DFT results

| crystal | symmetry | case | functional | remark | lowest H ion impact energy that can deliver the threshold recoil for any residual damage [eV] | lowest He ion impact energy that can deliver the threshold recoil for any residual damage [eV] | lowest B ion impact energy that can deliver the threshold recoil for any residual damage [eV] | lowest F ion impact energy that can deliver the threshold recoil for any residual damage [eV] | lowest Ar ion impact energy that can deliver the threshold recoil for any residual damage [eV] | lowest As ion impact energy that can deliver the threshold recoil for any residual damage [eV] |
|---|---|---|---|---|---|---|---|---|---|---|
| AlN | P6<sub>3</sub>mc, hexagonal | Al PKA, wurtzite lattice, 4 N nearest neighbours, simulation cell of 192 atoms at 0 K, initial velocity at roughly 3° to [11-20] and 33° to the direction towards a bonded neighbour, along a line passing 0.2 Å from the Al atom 3.1 Å in front | r²SCAN molecular dynamics | not checked against measurements; from the kinematics of one head-on collision with a free atom | 425 | 131 | 72.2 | 60.8 | 61.3 | 75.8 |
| Al<sub>2</sub>O<sub>3</sub> | - | O PKA, corundum lattice, primary knock-on atom with 4 bonds to Al, 190-atom simulation cell at 0 K, initial velocity along [-0.23 1 -0.77 0.51], 55° off the direction of a bond partner, impact parameter 0.7 Å for the O atom 2.6 Å ahead | r²SCAN molecular dynamics | this method missed its lab check in oxides; from the kinematics of one head-on collision with a free atom | 168 | 58.4 | 38.9 | 37.7 | 45.8 | 64.5 |
| SiO<sub>2</sub> | - | O PKA, low-quartz structure, supercell of 180 atoms at 0 K, struck atom bound to 2 Si and launched along [0.45 0.55 -1 -0.62], 48° from the vector to one of them, O at forward distance 4.5 Å and lateral offset 0.6 Å | r²SCAN molecular dynamics | this method missed its lab check in oxides; from the kinematics of one head-on collision with a free atom | 96.8 | 33.7 | 22.4 | 21.8 | 26.4 | 37.2 |
| Ge | Fd-3m, cubic | Ge PKA, 4 Ge nearest neighbours, 144-atom supercell at 0 K, initial velocity ~3° from [110] and 37° from the vector to one of those neighbours, aimed to miss the Ge atom 4.0 Å ahead by 0.2 Å | r²SCAN molecular dynamics | not checked against measurements; from the kinematics of one head-on collision with a free atom | 576 | 157 | 68.9 | 47.3 | 34.0 | 31.1 |